| Formula | Space group | Theory | Bare intraband plasma frequency ħω_p [eV] | Lowest bare plasma energy over all polarisations [eV] | Lowest plasmon energy [eV] | Q_LSP (−ε′/ε″) at 633 nm | Solar absorptance at zero transmittance [%] | Light transmittance τ_v of a 10 nm layer [%] |
|---|---|---|---|---|---|---|---|---|
| Sr2Bi3 | Pnna | r2SCAN+rVV10 | 2.89 | 1.40 | 11.67 | 0.02 | 51 | 34 |